Within HSE06+D3(BJ), a sheet of Hf3TiS5Se3 [Cm] (layer count 2) (remark: doubtful) is found to have an ionization energy of 6.4 eV.

K2ZrF6 (potassium hexafluorozirconate) [C2/c] was studied in HSE06, where its min. internuclear distance equals 2.044 Å.